DFT results

| Crystal | Space group | Case | Theory | Adsorption energy of whole H2O in r2SCAN [eV] |
|---|---|---|---|---|
| Ir4Zn3Ga | Im-3m | (110) surface | r²SCAN | -0.35 |
| W7Mo | R-3m | (01-12) surface | r²SCAN | -0.67 |
| NiCd4 | #229 | (110) surface plane | r²SCAN | -0.26 |
| Bi5Se8 | F-43m | (100) surface | r²SCAN | -0.35 |
| LaAgO2 | #166 | (01-12) surface plane | r²SCAN | -0.70 |
| dicobalt phosphide | #225 | (110) surface plane | r²SCAN | -0.58 |
| nickel nitride | #65 | (010) surface plane | r²SCAN | -0.31 |
| CoNi2Pt7 | #10 | (001) surface plane | r²SCAN | -0.31 |
| L12 Ni3Ge | - | (100) surface plane | r²SCAN | -0.55 |
| LiMgMnIn12Al2As16 | #42 | (010) surface plane | r²SCAN | -1.04 |
| Cu13Ge2 | #2 | (113) surface plane | r²SCAN | -0.31 |
| manganese tribromide | #70 | (111) surface plane | r²SCAN | -0.66 |
| Hf8C3N4 | #12 | (001) surface plane | r²SCAN | -0.79 |
| Mg2Ti3N2 | #194 | (0001) surface plane | r²SCAN | -0.38 |
| Ni6BP2 | #189 | (11-21) surface plane | r²SCAN | -0.62 |
| Nb3Au | #129 | (001) surface plane | r²SCAN | -0.31 |
| Pd6AuAl | #12 | (31-2) surface plane | r²SCAN | -0.50 |
| HfNb2C2 | Immm | (103) surface | r²SCAN | -0.76 |
| Ba3Sn2RuO9 | #123 | (001) surface plane | r²SCAN | -0.85 |
| Mn2FeN3 | I4/mmm | (001) surface | r²SCAN | -0.40 |
| YSc2Rh | #62 | (100) surface plane | r²SCAN | -0.87 |
| Nb3Co2Au3 | #99 | (001) surface plane | r²SCAN | -0.27 |
| Ca2SnO2 | #129 | (001) surface plane | r²SCAN | -0.66 |
| PbLa3Sb4Se4S8 | #6 | (001) surface plane | r²SCAN | -0.61 |
| Ag7Ga6Te13 | C2 | (001) surface | r²SCAN | -0.42 |
| Ti2TaRe2Au2 | #139 | (001) surface plane | r²SCAN | -0.29 |
| CoNi2Si6 | #164 | (0001) surface plane | r²SCAN | -0.18 |
| Ta2HgC | #164 | (0001) surface plane | r²SCAN | -0.20 |
| NiCu44Ge5 | #25 | (001) surface plane | r²SCAN | -0.68 |
| Ti8Ge3N6 | #187 | (0001) surface plane | r²SCAN | -0.11 |
| AuTlSb | #33 | (010) surface plane | r²SCAN | -0.41 |
| Rh2Ir2Si3As | #14 | (100) surface plane | r²SCAN | -0.28 |